Formula & Symmetry & System & Method & Remark & Result \\
\hline
bulk ZnO (P63mc) in which lanthanum occupies 2.78% of the zinc positions (impurity density 1.2×10²¹ cm⁻³) & - & periodic array of neutral dopants, at the undoped r2SCAN lattice, no spin-orbit coupling & LAK on r2SCAN geometries & not checked against measurements & impurity scattering potential for electrons (rms matrix element times cell volume) at q = 0.60 Å⁻¹ and 1.05 eV from the conduction band edge 49 eV Å³ \\
NH3/HfN(100), Hf/N-terminated surface & - & 1.03 nm² cell & optB88-vdW//rev-vdW-DF2 & not checked against measurements; the program warned about an electronic state & E_ads per adsorbate at 6.8 nm⁻² (average, negative = bound) -1.04 eV; E_ads per adsorbate at 7.8 nm⁻² (average, negative = bound) -1.00 eV; E_ads per adsorbate at 8.8 nm⁻² (average, negative = bound) -0.92 eV; E_ads per adsorbate at 9.7 nm⁻² (average, negative = bound) -0.82 eV \\
wurtzite ZnO & P63mc & interstitial O, charge +1, C1 symmetry & DFT-r2SCAN & - & length of the defect's O-O bond 1.360 Å; total spin magnetic moment 1 μ_B \\
Sb in place of one Al atom 4.0 Å below the Al-terminated Al3Ta(110) surface & - & - & r2SCAN+rVV10 on rescaled rev-vdW-DF2 geometries & the same calculation in rev-vdW-DF2 missed its lab check on pure metals & energy change on replacing one aluminum atom with antimony drawn from gaseous SbH3 less 3/2 H2, the removed atom going to solid aluminum 0.63 eV \\
gaseous SnCl(NH2)2 & - & name: diamidochlorotin & PBE0-D3(BJ)//ωB97X-D3(BJ) & not checked against measurements & ionization energy without geometry relaxation 8.10 eV; adiabatic ionization potential 7.33 eV; vertical electron affinity 1.80 eV; EA_ad 2.63 eV; anion vertical detachment energy 3.37 eV \\
splitting of Rh(C2H4)Cl2* into co-products RhCl2* and C2H4* on the (111) face of rhodium & - & - & optB88-vdW//rev-vdW-DF2 & this method puts whole depositions too far uphill & reaction energy for separately adsorbed reactants and products -0.01 eV \\
gaseous Fe(O2CH) & - & name: (formato)iron & PBE0-D3(BJ)//ωB97X-D3(BJ) & the quartet is spin-contaminated, so the true gap may differ much; a ground state's spin is unsure & electronic energy of the quartet relative to the sextet 0.41 eV \\
GaAl7N8 & Cm & Y on Al's site, an ordered alloy, on the 2a site with 4 N neighbours at a mean 1.90 Å & r2SCAN with HSE06 band edges + a polaron self-interaction correction & less sure for a partly filled d or f shell; the host's gap may be too narrow & ε(1+/0) − Ev 0.41 eV; Ec − ε(1+/0) 4.82 eV \\
InGaZnO4 in a low-density amorphous state at 5.53 g/cm³ & - & O atom (bonded to 2 In and 1 Zn; 3.54 Å from the defect) at interstitial H (charge -1; as a hydroxyl; nearest metals Ga at 2.6 Å, Ga at 2.7 Å, Zn at 2.8 Å, In at 2.9 Å and In at 3.0 Å) & DFT-r2SCAN & not checked against measurements; a learned potential made the glass; metals trap two of the electrons, and in HSE06 such forms are almost never as stable as charge +1; includes a lasting rearrangement of the glass; without the cell's charged background, about 0.2 eV higher per unit of positive charge; with the core hole its sign may differ & O 1s binding energy shift in the initial-state approximation, relative to the O mean in the pristine film -0.35 eV; initial-state ΔBE(O 1s) vs. the same atom without the defect -0.43 eV \\
V_O at the 180° (010) domain wall in orthorhombic Pca2_1 Hf0.5Zr0.5O2 & - & with the tetragonal pattern kept and the polar layers in register, cations ordered in planes that alternate along c, charge +1, defect at (0.25, 0.75, 0.25) of the non-polar parent's cell, 3-fold O site, one defect per 53 Å² of wall & r2SCAN+rVV10 & not checked against measurements; uncorrected for its images' field, which can attract the wall & defect energy offset between the two domains, magnitude 0.043 eV \\
Si(100)-2×1 with the dangling bond of every dimer atom saturated by one H & - & etch step (*Si)2(*SiH)SiF + HF(g) → (*Si)(*SiH)SiF2 + *SiH (HF breaking the Si-Si back bond; biaxially strained by -2%), 1.14 nm² cell & HSE06-D3(BJ)//r2SCAN+rVV10 & its k-points omit Γ, so the gap may be too wide & calculated band gap of the thin slab before the reaction step, including surface states 2.07 eV; highest occupied level of the slab relative to the vacuum level before reaction -5.50 eV; E_LUMO − E_vac of the slab before reaction -3.43 eV; calculated energy gap Eg of the thin slab with its surface states at the transition state 2.03 eV; calculated Eg of the thin slab with adsorbed products, surface states included 2.11 eV \\
the reaction CH3O* → HCHO* + H* on Ru(0001) & - & - & RPBE//rev-vdW-DF2 & not checked against measurements & reaction energy for separately adsorbed reactants and products 0.13 eV \\
NH2/NH-terminated β-Si3N4(0001) (6.0 NH2 nm⁻², 6.0 NH nm⁻²) & - & band of the scissor of NH2 bonded to Mo and Si (one mode per cell) at the reacting site after the step Mo(CO)6 → Mo(CO)5* + CO, 1.5 nm² cell & DFT-PBEsol & such values missed their lab check in r2SCAN+rVV10; the product may have lower forms & harmonic frequency ω 1527 cm⁻¹ \\
thermal ALD of IrSi on Si-terminated IrSi(011) (axes b < a < c) from Ir(Me-amd)(CO)2, then Si2Cl6, then H2 & - & doses: 10 Pa for 2 s then 100 Pa for 10 s then 100 Pa for 10 s, with 5 s purges, Me-amd: N,N'-dimethylacetamidinate & a mean-field microkinetic model on optB88-vdW//rev-vdW-DF2 (worse than guessing on published processes) & this model missed its lab check; growth from the precursor alone may be false; the precursor already loosens a ligand as it lands; the model has no sink for the precursor's carbon, so any that stays limits growth; unlimited, CVD-like growth from an endless supply of gas, off the film's composition, with solid C favoured & net growth per cycle (GPC) of Ir at 300 °C 430 atoms/nm²; net growth per cycle (GPC) of Si at 300 °C 0.65 atoms/nm²; net growth per cycle (GPC) of Ir at 400 °C 13000 atoms/nm²; net growth per cycle (GPC) of Si at 400 °C 1.7 atoms/nm² \\
an isolated pair of neutral Na and As atoms & - & lowest electronic state found, spin-unrestricted & scalar-relativistic r2SCAN & - & ⟨S²⟩(R = 0.5 Å) 0.00; ⟨S²⟩(R = 0.6 Å) 0.70; ⟨S²⟩(R = 0.7 Å) 0.00; ⟨S²⟩(R = 0.8 Å) 0.00; ⟨S²⟩(R = 0.9 Å) 0.00; ⟨S²⟩(R = 1 Å) 0.00 \\
cubic W & Im-3m & substitutional Ca (Ca_W) & RPBE + defect scattering theory & spin-orbit coupling would change it & residual resistivity per atomic percent in the dilute limit 6.73 μΩ cm per at.% \\